Calculated properties

HSE06-D3//r2SCAN+rVV10 predicts that SiH2(NHtBu)2 adsorbed on bare MgO(100) (coverage 0.71 per nm², intact) (remark: not checked against measurements) has an E_ads (negative for stable adsorption) of -2.28 eV.
RPBE-D3//r2SCAN+rVV10 gives GaMe3 adsorbed on α-cristobalite SiO2(101) with 4.9 OCH3 per nm² (coverage 0.61 per nm², intact) (remark: not checked against measurements; at best metastable, as a reacted form is lower in r2SCAN+rVV10) an E_ads (negative for stable adsorption) of -0.50 eV.
RPBE-D3//r2SCAN+rVV10 gives RuO4-adsorbed hydroxylated wurtzite ZnO(0001) slab with 5.6 bridging OH/nm² (coverage 0.92 per nm², intact) (remark: not checked against measurements; the gap nearly closes, so it's sensitive to the cell and method; the slab has an unscreened polarization field; a bond of the surface opens) an E_ads (negative for stable adsorption) of -1.09 eV.
r2SCAN+rVV10//rev-vdW-DF2 gives N2 on MeCp-covered Ru(0001) (MeCp coverage 1.9 nm⁻²) (1.59 nm² cell) (remark: the same calculation in rev-vdW-DF2 missed its lab check on clean surfaces) an adsorption energy (negative values indicate binding) of -0.92 eV.
ωB97M-V//r2SCAN+rVV10 gives BF3 on the fluorinated (111) surface of bixbyite Y2O3 carrying 3.1 bridging F atoms per nm² (coverage 0.52 per nm², intact) (remark: not checked against measurements) an E_ads (negative for stable adsorption) of -2.85 eV.
rev-vdW-DF2 gives CoCl2(ads) on (Co,Si)-terminated CoSi(100) with N(CH3)2(ads) already present at 3.4 nm⁻² (1.17 nm² cell) (remark: this method missed its lab check on clean surfaces) an adsorption energy (negative values indicate binding) of -3.38 eV and an adsorption energy difference from the bare surface (positive if weaker) of 0.60 eV.
vdW-DF2 gives NF3 adsorbed on the clean Cu(100) surface (coverage 0.99 per nm², intact) (remark: the same calculation in r2SCAN+rVV10 missed its lab check; at best metastable, as a reacted form is lower in r2SCAN+rVV10) an E_ads (negative for stable adsorption) of -0.16 eV.
HSE06-D3//r2SCAN+rVV10 gives EtOH adsorbed on GaN(0001), with three F for every four top Ga atoms (coverage 0.95 per nm², intact) (remark: not checked against measurements; the slab has an unscreened polarization field; a bond of the surface opens) an E_ads (negative for stable adsorption) of -2.13 eV.
rev-vdW-DF2 gives Ni(CH2CHCH2)2(ads) on (Ni,Si)-terminated NiSi(111) with CH2CHCH2(ads) already present at 1.7 nm⁻² (1.16 nm² cell) (remark: this method missed its lab check on clean surfaces; the layer rearranges into a higher form than its reference, and a lower one may exist) an adsorption energy (negative values indicate binding) of -2.14 eV.
RPBE-D3//r2SCAN+rVV10 predicts that BCl3 on amorphous Si3N4 bearing F and NH at 4.3 and 4.3 per nm², respectively (coverage 0.86 per nm², intact) (remark: not checked against measurements; one small patch, and a learned potential made the glass; the surface is metastable, as it has a lower form) has an E_ads (negative for stable adsorption) of -0.88 eV.
HSE06-D3//r2SCAN+rVV10 predicts that CF4 adsorbed on amorphous HfO2 with 6.7 F per nm² (coverage 0.84 per nm², intact) (remark: not checked against measurements; one small patch, and a learned potential made the glass; the surface is metastable, as it has a lower form) has an E_ads (negative for stable adsorption) of -0.33 eV.
RPBE//rev-vdW-DF2 gives adsorbed C2H4 on the Al/Cu-terminated (001) facet of the η2 phase of CuAl (lattice parameters a > c > b) (remark: the same calculation in rev-vdW-DF2 missed its lab check) an adsorption energy (negative values indicate binding) of -0.81 eV and an E_form using CH4 gas and H2 gas as references of 1.61 eV.
optB88-vdW//rev-vdW-DF2 gives (CH3)3CNH2 adsorbed on Mo(110) precovered with 3.6 N(CH3)2 per nm² (1.12 nm² cell) (remark: the same calculation in rev-vdW-DF2 missed its lab check on clean surfaces; the layer rearranges into a higher form than its reference, and a lower one may exist) an adsorption energy (negative values indicate binding) of -0.34 eV and an adsorption energy difference from the bare surface (positive if weaker) of 1.06 eV.
RPBE//rev-vdW-DF2 predicts that O3 on MeCp-covered Rh(111) (MeCp coverage 1.9 nm⁻²) (1.57 nm² cell) (remark: the same calculation in rev-vdW-DF2 missed its lab check on clean surfaces; an adsorbed state may be short-lived; it may split as it lands) has an adsorption energy (negative values indicate binding) of -1.88 eV.
rev-vdW-DF2//r2SCAN+rVV10 gives hexafluoroacetylacetone (enol) adsorbed on Si(110), with one H on each top Si atom (coverage 0.80 per nm², intact) (remark: not checked against measurements; at best metastable, as a reacted form is lower in r2SCAN+rVV10) an E_ads (negative for stable adsorption) of -0.41 eV.
HSE06-D3//r2SCAN+rVV10 predicts that RuCp2 adsorbed on hydroxylated tetragonal SrTiO3(001), SrO-ended, with 3.3 OH that bridge two Sr and 3.3 lattice OH per nm² (coverage 0.83 per nm², intact) (remark: not checked against measurements; the real surface's reconstruction is left out; the surface is metastable, as it has a lower form) has an E_ads (negative for stable adsorption) of -1.04 eV.